1. Ti2NbAl9 in C2/m, Ge_Al (site 2 of 5), 1 of 27 replaced: GGA-PBEsol DOS within ~0.4 eV of EF 0.336 states/eV per atom
2. Y4AuAl3 in P4/mmm, (1 1 0) slab, 10.1 Å slab: TM (remark: doubtful: it includes the strain energy of another functional's geometry) E_surf 1.32 J/m²
3. BaAuGe in P-6m2: BEEF-vdW (remark: doubtful: it includes the strain energy of another functional's geometry) enthalpy of formation -0.63 eV/atom
4. Rb4Fe2S5 in P-1, neutral Cu_i, supercell of 44 atoms: HSE06 hybrid DFT (remark: not the ground state) DOS within ~0.4 eV of EF 0.146 states/eV per atom, spin polarisation in the vicinity of the Fermi level 47.89 %, total spin magnetic moment of the cell 29.01 μ_B, largest atomic spin magnetic moment 3.616 μ_B
5. LiCaGaN2 in P21/c, (0 1 0) slab, 13.8 Å slab: HSE06 hybrid DFT mean NN distance 2.049 Å, vertical distance between the film's topmost and bottommost nuclei 12.31 Å, shortest nearest-neighbor distance 1.823 Å
6. In2GaBNP3 in P1: GGA-PBEsol volume per atom 17.3 Å³/atom
7. Ta6Mo in R-3m, Zr_Ta (next to 3 Mo and 11 Ta), 1 of 24 replaced: HSE06 hybrid DFT substitution energy E_sub 0.63 eV
8. In4P3As in Pmm2, Ge substituting for As, 1 in 4: r2SCAN meta-GGA substitution energy E_sub 1.60 eV
9. Ni6AuZn5 in P2/m: HISS DOS within ~0.4 eV of EF 0.221 states/eV per atom
10. Zr3SSe4Te in P3m1, P_S, 1 of 4 replaced: r2SCAN+rVV10 (remark: doubtful: the average over energy may be far from the value at the Fermi level itself, and can even change the other way) DOS within ~0.4 eV of EF 0.116 states/eV per atom
11. ScGa2Al3N6 in P3m1, neutral Ga_Al (site 1 of 3), relative to the pure elements, supercell of 36 atoms: SevenNet-l3i5 (machine-learned potential) E_f 1.86 eV
12. MoRh4Pt4 in I4/mmm: r2SCAN meta-GGA DOS within ~0.2 eV of EF 0.943 states/eV per atom
13. Hf2TaC2N in P3m1: r2SCAN meta-GGA enthalpy of formation -1.23 eV/atom
14. ordered Zr0.25Ti0.75Au in P4mm, neutral v_Ti (next to 6 Au, 6 Ti and 2 Zr), supercell of 32 atoms: r2SCAN meta-GGA average outward breathing displacement of the defect's nearest neighbours -0.051 Å, largest host-atom relaxation distance 0.315 Å
15. W4B3 in C2/m: r2SCAN meta-GGA volume per atom 11.5 Å³/atom
16. In2Ga3Al3Sb8 in P1, neutral v_Al (site 1 of 3), relative to the pure elements, supercell of 32 atoms: DFT-LDA (remark: doubtful: it includes the strain energy of another functional's geometry) E_f 2.33 eV
17. KAuSe in Cmcm: optB86b-vdW calculated electronic band gap 1.79 eV
18. SnAl4O7 in Pmn21, P_O (site 4 of 4), 1 of 28 replaced: AM05 (remark: doubtful) calculated width of the largest electronic gap close to EF 2.217 eV
19. wurtzstannite Cu2CdGeS4, Ga_Ge, 1 of 4 replaced: HSE06 hybrid DFT calculated width of the largest electronic gap close to EF 1.680 eV, calculated HOMO-LUMO gap 0.000 eV; vs measured: undoped Cu2CdGeS4 (orthorhombic, Pmn21): band gap 2.05 eV
20. Al3NAsSb in Cm, neutral v_Al (site 1 of 6), relative to the pure elements, supercell of 36 atoms: vdW-DF2 (remark: doubtful: it includes the strain energy of another functional's geometry) E_f 0.32 eV
21. marcasite-type OsTe2, (1 0 0) slab, 10.5 Å slab: HSE06 hybrid DFT calculated electronic band gap 0.00 eV
22. Pd4Ag3Te in I4/mmm: r2SCAN+D3(BJ)-ATM DOS within ~0.4 eV of EF 0.417 states/eV per atom
23. Pt3Si in Pnma, (1 0 0) slab, 11.0 Å slab: HSEsol DOS within ~0.2 eV of EF 0.270 states/eV per atom
24. NbMo3S2Se6 in P-6m2, I substituting for Se (site 3 of 3), 1 in 18: GAM DOS within ~0.4 eV of EF 0.368 states/eV per atom